Simulation summary

r2SCAN+rVV10 run on rhombohedral NaAg2SbCl6 (R3, no. 146) finished: quadrupole coupling size (Sb) = 9.62 MHz, highest NQR line (Sb) = 2.89 MHz
r2SCAN+U+rVV10 run on monoclinic CdMn2Br6 (C2/m, no. 12) finished: mean electron effective mass = 0.42 electron masses